crystal & case & functional & remark & absolute IR intensity A per cell (E-field perpendicular to the surface) [km/mol] \\
\hline
α-cristobalite SiO2(101) with 4.9 single silanols per nm² & band of the antisymmetric C-H stretch of CH3 bonded to N (the lower in wavenumber of 2 such; 2 modes per cell) at the reacting site before the step O-Hf(C5H5)(NMe2)(OH)* + H2O → O-Hf(C5H5)(OH)2* + HNMe2 (earlier: HfCp(NMe2)3 binds at O-H and loses NMe2 as HNMe2, then H2O replaces the grafted group's NMe2 with OH, releasing HNMe2), 1.6 nm² cell & rev-vdW-DF2 & not checked against measurements & 23 \\